low-density amorphous structure of InGaZnO4 at 5.53 grams per cubic centimetre, Ga atom (bonded to 4 O; 3.93 Å from the defect) at an O vacancy holding one H (charge +1; as H on metal; the missing O was bonded to 1 In and 2 Zn; nearest metals Zn at 1.5 Å, Zn at 1.6 Å, In at 2.5 Å, Ga at 2.9 Å and Zn at 3.4 Å) by DFT (r2SCAN) (remark: such values missed their lab check; a learned potential made the glass) -> NQCC C_Q for Ga-71 -15.1 MHz, ηQ 0.69